Simulation summary

DFT (PBEsol) predicts that Al2GaB2Sb5 [R3m] (remark: without LO-TO splitting) has a maximum zone-center phonon frequency (no LO-TO splitting) of 564 cm^-1. hybrid DFT (HSE06) predicts that InAlSe2 [C2/c] has a ΔH_f of -0.79 eV/atom. TM predicts that GaPd2Zr [Fm-3m] has a ΔH_f of -0.74 eV/atom. DFT (r2SCAN) predicts that Nb2Ta2CN [P3m1] (+2% (0001) biaxial strain) has a relative change in the (0001) interplanar spacing of -1.412 %. DFT (PBEsol) predicts that AuMoZr2 [P4/mmm] ([100], [001] shear strain component = +0.75%) has a DOS within ~0.2 eV of E_F of 0.786 states/eV per atom, a mean carrier speed at the Fermi energy of 3.953 10⁵ m/s, an energy relative to the unstrained structure of 0.113 meV atom⁻¹ and a shear stress of 0.270 GPa. SevenNet-l3i5 (machine-learned potential) gives CoPtF6 [R-3] (+0.8% biaxial strain in the (10-10) plane) a lowest optical-branch frequency at the BZ center (negative for an imaginary mode) of 94.40 cm^-1. DFT (PBEsol) gives W2IrNi [Pmmm] a DOS within ~0.2 eV of E_F of 0.708 states/eV per atom, a mean carrier speed at the Fermi energy of 3.702 10⁵ m/s, an isotropic shear modulus μ (Hill approximation) of 142.3 GPa, a Young's modulus E in the Hill approximation of 372.3 GPa, a ħω_p (directional average) of 5.596 eV and a direction-averaged ρλ of 8.961 10⁻¹⁶ Ω m². MACE-MPA-0 (machine-learned potential) gives CaS2 [Immm] an atomic volume of 23.7 Å³/atom. DFT (PBEsol) predicts that hexagonal MgB2 ([1-100], [11-20] shear strain component = +4.5%) has a DOS within ~0.2 eV of E_F of 0.230 states/eV per atom, a mean carrier speed at the Fermi energy of 8.478 10⁵ m/s, an energy relative to the unstrained structure of 10.77 meV atom⁻¹ and a shear stress of 7.982 GPa. DFT (PBEsol) predicts that ordered In0.25Al0.75P0.75Sb0.25 [P3m1] has a calculated band gap of 0.33 eV. DFT (LDA) predicts that CrC2 [P6_422] (remark: doubtful: it includes the strain energy of another functional's geometry) has a ΔH_f of 1.13 eV/atom. DFT (LDA) gives W5NbTa2 [Pmm2] a DOS within ~0.2 eV of E_F of 0.821 states/eV per atom.